RPBE predicts that a 4-atom Ag cluster on bare distorted cubic TaN(100) (lowest-energy geometry found, no chemical reaction with the support) (remark: the same calculation in r2SCAN+rVV10 missed its lab check; a soft, vacancy-free slab, unlike the real crystal) has a binding energy per atom against isolated adatoms (positive if bound) of 0.20 eV, an energy to detach one atom as an isolated adatom of 0.32 eV, an energy per atom relative to the bulk metal of 0.50 eV, a binding energy per atom against free atoms (positive if bound) of 1.51 eV and an energy to split into adsorbed clusters of 2 and 2 atoms of 0.39 eV.
PBEsol on r2SCAN geometries gives Na on Al's site in TiAl3 in I4/mmm (the lowest of the inequivalent sites) (remark: not checked against measurements) a solution energy (against bulk Na and bulk Al) of 2.63 eV.
HSE06 ΔSCF gives an N atom (bonded to 3 Si at 1.63 to 1.80 Å; 3.8 Å from the defect's centre; 4.1 Å into the amorphous Si3N4 from the interface at the Ga face (0001) of GaN) at an N vacancy (charge -1; 5.5 Å into the amorphous Si3N4 from the interface at the Ga face (0001) of GaN) in a stack of slab of GaN with Si3N4-covered polar faces (remark: atoms' shifts narrowly missed their lab check; one small model of the interface; includes a wider rearrangement of the stack; atoms move off their sites; a bond of the stack has broken; includes this model's interface dipole) a core-level N 1s binding-energy shift (relative to the mean line inside the GaN without the defect) of -1.18 eV.
HSE06-D3(BJ)//r2SCAN+rVV10 predicts that the reaction AsH2C(CH3)3(g) → AsHC(CH3)3* + H* (dissociative adsorption) at the two atoms of one dimer (bare Si and bare Si) on clean Si(001)-2×1 (2.36 nm² cell) (remark: not checked against measurements) has an adsorption energy before reaction (negative if bound) of -1.73 eV and a reaction energy (from the separated reactants to the product) of -2.76 eV.
scalar-relativistic MP2 predicts that the Ar–Ca pair (neutral atoms, isolated) (lowest state found, E(AB) − E(A) − E(B)) (remark: not checked against measurements) has an interaction energy (3 Å apart) of 0.267 eV, an interaction energy (3.25 Å apart) of 0.162 eV, an interaction energy (3.5 Å apart) of 0.091 eV, an interaction energy (3.75 Å apart) of 0.044 eV and an interaction energy (4 Å apart) of 0.016 eV.
RPBE//r2SCAN+rVV10 predicts that a neutral Sb atom on Si's site in clean Si(001)-(2×1) (slab model with a 2.36 nm² lateral cell) (remark: r2SCAN+rVV10 missed its lab check) has a segregation energy from the ninth atomic layer to the top atomic layer (negative if favourable) of -1.61 eV, a segregation energy from the ninth atomic layer to the second atomic layer (negative if favourable) of -0.46 eV, a segregation energy from the ninth atomic layer to the third atomic layer (between the dimer rows) (negative if favourable) of -0.35 eV, a segregation energy from the ninth atomic layer to the third atomic layer (under a dimer row) (negative if favourable) of -0.15 eV, a segregation energy from the ninth atomic layer to the fourth atomic layer (between the dimer rows) (negative if favourable) of -0.31 eV and a segregation energy from the ninth atomic layer to the fourth atomic layer (under a dimer row) (negative if favourable) of -0.20 eV.
r2SCAN-D4//ωB97X-D3(BJ) gives gaseous SnBr⁻ (triplet, anion of: tin monobromide) (remark: the singlet is spin-contaminated, so the true gap is probably about twice this) an electronic energy of the singlet relative to the triplet of 0.20 eV.
r2SCAN+rVV10 gives the reaction C3H9OSi* + H2O → C3H10OSi + OH* at a full inhibitor layer of (dimethylamino)trimethylsilane (bound by SiMe3(NMe2) + H* → SiC3H9* + C2H7N; 2.5 per nm²) on amorphous HfO2 surface with an OH density of 6.7 nm⁻² (1.19 nm² of surface per supercell) (remark: one patch of a glass that a learned potential made) a length of the new O-Hf bond in the product of 1.95 Å.
HSE06 gives a pair made of F in an interstitial position and H in an interstitial position (F_i–H_i) in IGZO in P2/m (Ga and Zn ordered in rows, charge +1, spin 1/2, about C1 symmetry, nucleus: F with 2 Zn at 1.96 to 1.99 Å, 1 Ga at 2.02 Å and 1 H at 2.08 Å, part of the defect, 4.31 Å from the atom with the most spin) (remark: a lower, rearranged state exists; in a test radical the isotropic part was over 25% off the all-electron value) a principal ¹⁹F hyperfine value (smallest in size) of 4.23 MHz, a principal ¹⁹F hyperfine value (middle in size) of 4.66 MHz, a principal ¹⁹F hyperfine value (largest in size) of 86.5 MHz and a core-polarization part of the isotropic ¹⁹F hyperfine coupling of -17.6 MHz.
PBEsol ΔSCF on r2SCAN+rVV10 geometries predicts that a Ti atom (in C6H18N3Ti; bonded to 3 N, and to 2 Mo of the surface) of the adsorbed product of the step Ti(NMe2)4 → Ti(NMe2)3* + NMe2* on bare Mo(110) slab (areal coverage of 0.89 per square nanometer) (remark: its lab check passed, but had no case like this; its calibration, in a metal, may not carry over; the product may have lower forms; less sure for a transition metal in a compound) has a core-level Ti 2p3/2 binding energy (from the Fermi level, calibrated to one measured line) of 454.36 eV.
r2SCAN predicts that S substituting for Ni at the metastable form of the coincidence interface of Si-terminated NiSi2(111) with N-terminated TiN(111) (one solute per 0.88 nm² of interface, lattice-matched at 7:12 surface cells with a 10.9° twist, mismatch strain of -2.8% and -2.8% taken up by TiN) (remark: not checked against measurements; an idealized interface, with no sites tried inside the TiN; the clean interface may be only metastable; the fracture surfaces are metastable; the conductor would break within itself first) has a free-surface segregation energy from a substitutional site in bulk NiSi2 (negative if bound) (solute on the NiSi2 fracture surface) of -5.58 eV.
r2SCAN+rVV10 gives a free-standing (101) film of 8 cation layers cut from polar orthorhombic (Pca21) Hf0.5Zr0.5O2 (polar axis c, Hf and Zr in alternate planes, in-plane lattice relaxed, with areas as cut, bare, faces named by its polarization as cut) (remark: not checked against measurements; the film left that phase as it relaxed, and what it became depends on the search) an excess energy per surface area (mean of both faces, relative to the crystal) of 1.467 J/m², an energy relative to the bulk monoclinic (P21/c) phase of 459.8 meV per cation and a vacuum level at the polarization's positive face minus that at its negative face of 0.20 eV.